Calculated properties

Compound	System	Method	Remark	Activation energy E$_a$, referenced to the adsorbed state [eV]	Overall activation barrier (maximum energy increase from any state to a subsequent one) [eV]
bare amorphous Al$_2$O$_3$ surface	ligand transfer O* + NbF5 → O-NbF4* + F*, which hands F to a top Al atom (originally bonded to 3 O), surface area of 1.11 nm² per cell	r2SCAN+rVV10	not checked against measurements; a higher saddle may lie on the way; a ligand has nearly transferred in the adsorbed state; one patch of a glass that a learned potential made; other bonds change too	0.50	0.50